DFT results

the reaction C2H4* → CH2CH* + H* on Al-terminated θ-CuAl2(001) by RPBE//rev-vdW-DF2 (remark: not checked against measurements) → reaction energy for separately adsorbed reactants and products 0.15 eV
OH/H-terminated Si(100)-(2×1), one of each per dimer, with all OH groups on the same side of the dimer row, reaction O-H* + O-Si(SiCl3)Cl2* → (O)2Si(SiCl3)Cl* + HCl (later ligand exchange; following O-H* + Si2Cl6 → O-Si(SiCl3)Cl2* + HCl; the grafted Si is bonded to one O of the surface; SiCl3 = trichlorosilyl), 1.18 nm² cell by ωB97M-V//r2SCAN+rVV10 with a CCSD(T) cluster correction (remark: not checked against measurements; may be largely strain) → reaction energy to the separated products 0.47 eV, reaction energy to the adsorbed products, before desorption 0.65 eV
cyclo[C(CC)CHCHC(CH)CHCH]_ad + O_ad → cyclo[C(C)CHCHC(CC)CHCH]_ad + OH_ad on the (0001) surface of Ru by optB88-vdW//rev-vdW-DF2 (remark: not checked against measurements) → reaction energy for separately adsorbed reactants and products 0.56 eV
elementary step SiClI* + * → SiCl* + I* on CoSi₂(111) with Si termination by rev-vdW-DF2 (remark: not checked against measurements) → reaction energy for separately adsorbed reactants and products -0.38 eV
the reaction HCHO* → CH2* + O* on N/Ti-terminated TiN(100) by RPBE//rev-vdW-DF2 (remark: not checked against measurements) → reaction energy for separately adsorbed reactants and products 0.17 eV
dissociation of adsorbed CH₂NH₂ into adsorbed CH₂NH and adsorbed H on the Si-terminated (021) surface of C49-TiSi₂ (indexed with a < c < b) by rev-vdW-DF2 (remark: not checked against measurements; the surface itself rearranges) → reaction energy for separately adsorbed reactants and products 0.10 eV
Cu₂O(100) with 5.6 bridging OH/nm² (model of native copper oxide), reaction Ru(EtCp)2 → C14H17Ru* + H* (by C-H scission, and then H2O leaves to the gas; Ru(EtCp)2 = bis(ethylcyclopentadienyl)ruthenium) at a full inhibitor layer of ethanol (bound by EtOH + OH* → C2H5O* + H2O; 5.6 per nm²), less one molecule per cell,, 1.43 nm² cell by rev-vdW-DF2//r2SCAN+rVV10 (remark: not checked against measurements) → reaction energy with the products still adsorbed, referenced to the separated reactants 0.77 eV, ΔE, separated reactants → separated products 1.12 eV
the reaction Zr(Cp)* + H* → Zr* + CpH* on Si-terminated ZrSi2(021) (axes c < a < b) by rev-vdW-DF2 (remark: this method puts whole depositions too far uphill) → reaction energy for separately adsorbed reactants and products 1.91 eV